Computed values

| compound | space group | case | theory | result |
|---|---|---|---|---|
| Ag11V12O36 | Cm, No. 8 | - | r2SCAN | total magnetic moment per atom 0.0 μB/atom |
| Sc3Zr3Ni2 | Cm, No. 8 | - | r2SCAN | bulk modulus B_0 80 GPa |
| Cs8K4LiAg5BiTa5Te24 | F222, No. 22 | - | r2SCAN+rVV10 | E_form -0.8 eV per atom |
| PrNiGe3(111) surface | Cmmm, No. 65 | no spin | r2SCAN | surface energy γ 1.1 J/m² |